First-principles data

Within r2SCAN+rVV10//rev-vdW-DF2, Al(Me-amd)(CH3)2* on Al-terminated NiAl(100) (Me-amd: N,N'-dimethylacetamidinate) (remark: the same calculation in rev-vdW-DF2 missed its lab check on binding energies; some starts fell apart, so it may be short-lived) is found to have a harmonic free energy of adsorption at 10 Pa (200 °C) of -1.60 eV, a harmonic free energy of adsorption at 10 Pa (300 °C) of -1.23 eV and a harmonic free energy of adsorption at 10 Pa (400 °C) of -0.87 eV.
Within HSE06 ΔSCF on r2SCAN geometries, an O atom (of a hydroxyl; neighbours Zn at 2.02 Å (which has 4 O), In at 2.19 Å (6 O), In at 2.35 Å (6 O); H at 0.990 Å; 0.99 Å from the defect) at interstitial H (charge +1; as a hydroxyl; nearest metals Zn at 2.3 Å, In at 2.6 Å, In at 2.6 Å, In at 2.6 Å and In at 3.0 Å) in a-InGaZnO (In:Ga:Zn = 3:1:1) (remark: a learned potential made the glass; the structure isn't a minimum in HSE06; includes a lasting rearrangement of the glass; without the cell's charged background, about 0.2 eV higher per unit of positive charge) is found to have a core-level O 1s binding-energy shift (relative to its element's mean in the defect-free film) of 1.88 eV.